Simulation summary

Formula & Symmetry & Case & Functional & Remark & Result & experimental value \\
\hline
Cd5SSe4 & I-4 & (100) surface, 19.1 Å film & HISS & - & EA 4.85 eV & - \\
HgZnO2 & R-3m & (11-20) surface, 9.6 Å film & r2SCAN+D4 & - & IP 5.62 eV & - \\
gadolinium(III) telluride & Pnma & (100) surface, thickness t = 11.9 Å & hybrid DFT (HSE06) & - & computed E_gap 0.98 eV & - \\
Chevrel-phase Mo3S4 & - & Cl_S defect (3-fold site), 1 of 16 replaced & r2SCAN+D3(BJ) & - & substitution energy E_sub -0.53 eV & - \\
NiSe5SF2 & P1 & - & r2SCAN+rVV10 & - & electron effective mass m* 1.09 mₑ & - \\
Y6C3Se2 & C2/m & neutral B_i defect, 33-atom simulation cell & HSEsol & - & DOS near EF (about ±0.4 eV) 0.326 states/eV per atom & - \\
Cu2WO5 & C2/m & P_O defect (4-fold site), 1 of 20 replaced & PBEsol+DMFT & - & largest long-lived d-shell local moment in the paramagnetic state 0.890 μB; max. d-shell μ_inst 0.963 μB & - \\
LiNbO3-type MgTiO3 & R3c & (11-20) surface, 7.6 Å film & DFT (LDA) & doubtful: it includes the strain energy of another functional's geometry & E_surf 1.64 J m⁻² & - \\
Pd2Au3Sn2 & C2/m & - & v2-sregTM & - & DOS near EF (about ±0.2 eV) 0.280 states/eV per atom & - \\
CrSb3S8 & R-3m & neutral Cr_Sb defect, 24-atom simulation cell & HSE12s & - & total spin magnetic moment of the cell 7.482 μB; largest local magnetic moment (spin contribution) 3.047 μB & - \\
Y4HfZrAs5P & Cm & - & BEEF-vdW & doubtful: it includes the strain energy of another functional's geometry & energy relative to the composition-weighted average of Y4Hf2As5P and Y4Zr2As5P in their Cm forms -0.325 meV/atom & - \\
Y2ScCu3 & P4/mmm & (101) surface, thickness t = 6.4 Å & DFT (r2SCAN) & - & DOS near EF (about ±0.2 eV) 0.998 states/eV per atom & - \\
ordered In0.2Al0.8P0.4As0.6 & Cm & - & DFT (LDA) & doubtful & electron effective mass m* 0.34 mₑ & - \\
Mn3Zn2Ga2 & C2/m & - & DFT-PBEsol & without LO-TO splitting & top zone-centre optical mode 257 cm⁻¹ & - \\
ordered In0.4Ga0.2Al0.4Sb & I-4m2 & (100) surface, thickness t = 4.5 Å & DFT (r2SCAN) & - & E_surf 0.45 J m⁻² & - \\
YbHg & Pm-3m & Lu_Yb defect, 1 of 16 replaced & DFT-PBEsol & doubtful: the average over energy may be far from the value at the Fermi level itself, and can even change the other way & DOS near EF (about ±0.4 eV) 4.986 states/eV per atom & - \\
cubic boron arsenide & F-43m & (110) surface, thickness t = 6.8 Å & HSE06@PBE & - & computed lowest direct bandgap 2.420 eV & bulk BAs (F-43m): smallest direct gap = 4.12 eV (298 K, ellipsometry) \\
Y2Sc4InN7 & Imm2 & neutral V_N defect (site 2 of 7), relative to the pure elements, supercell of 28 atoms & PET-OMAD-S (machine-learned potential) & - & formation energy 2.27 eV & - \\
ZrVN2 & I41/amd & Co_V defect, 1 of 8 replaced & MACE-MPA-0 (machine-learned potential) & not the ground state & substitution energy E_sub 2.05 eV & - \\
Y3CuZn2 & P4/mmm & (101) surface, thickness t = 13.2 Å & HSE12 & - & work function φ 3.54 eV & - \\
Hf2Au3 & P4/nmm & (100) surface, 5.3 Å film & TM & doubtful: it includes the strain energy of another functional's geometry & E_surf 2.30 J m⁻² & - \\
Co2NiAl4 & R3m & - & SevenNet-l3i5 (machine-learned potential) & without LO-TO splitting & top zone-centre optical mode 409 cm⁻¹ & - \\
Co5Pt4 & I4/mmm & - & MACE-MPA-0 (machine-learned potential) & - & Hill shear modulus 108.3 GPa; Hill Young's modulus EH 281.4 GPa; C11 384.3 GPa; C12 127.3 GPa; C13 184.2 GPa; C33 338.2 GPa & - \\
U4B3C5 & Pmm2 & - & optB86b-vdW & - & DOS near EF (about ±0.4 eV) 1.188 states/eV per atom & - \\
TiW2Mn & F-43m & Mo substituting for Mn, 1 in 8 & r2SCAN+rVV10 & - & DOS near EF (about ±0.4 eV) 0.660 states/eV per atom & - \\
ordered ZnZr0.5Ti0.5SnO5 & Cm & - & DFT (r2SCAN) & doubtful & directionally averaged hole effective mass (harmonic mean) 2.393 mₑ & - \\
ordered ZnSn0.5Si0.5As2 & I-42m & (100) surface, thickness t = 11.4 Å & HISS & - & computed lowest direct bandgap 1.252 eV & - \\
AuAg2 & Immm & (100) surface, thickness t = 5.7 Å & hybrid DFT (HSE06) & doubtful: it includes the strain energy of another functional's geometry & E_surf 0.97 J m⁻² & - \\
Y6Rh5Cu & Cmmm & - & HISS & - & computed E_gap 0.00 eV & - \\
TiMo7 & P2/m & - & DFT (r2SCAN) & - & lattice parameter a 2.744 Å; lattice parameter b 8.883 Å; c 5.210 Å & - \\
PdIr2Si2 & C2/m & - & hybrid DFT (HSE06) & - & volume 14.3 A^3/atom & - \\
ordered Ge0.125Si0.875 & P-4m2 & neutral Ge_i defect, 64-atom simulation cell & LAK & - & computed largest energy gap near the Fermi level 1.049 eV; computed ε(lowest unoccupied) − ε(highest occupied) 0.000 eV & - \\